Computed values

amorphous phase of InGaZnO4 (270 K/ps quench), O atom (bonded to 2 In and 1 Ga; 2.73 Å from the defect) at an O vacancy (charge +2; the missing O was bonded to 1 In and 2 Ga; nearest metals Ga at 1.6 Å, Ga at 2.1 Å, In at 2.3 Å, In at 3.3 Å and Zn at 3.6 Å) | r2SCAN meta-GGA (remark: not checked against measurements; a learned potential made the glass; includes a lasting rearrangement of the glass; without the cell's charged background, about 0.2 eV higher per unit of positive charge; with the core hole its sign may differ) | initial-state O 1s binding-energy shift (relative to its element's mean in the defect-free film) -0.23 eV | initial-state O 1s binding-energy shift (relative to the same atom without the defect) 0.03 eV